With rVV10, we obtain for Nb2SiC [P63/mmc] an atomic volume of 14 Å³/atom.
With LDA+U, we obtain for CaRe₂O₈ [P-3m1, no. 164] (remark: doubtful: it relaxed to a cell whose proportions differ from the given one's by over 8%) an atomic volume of 14 Å³/atom.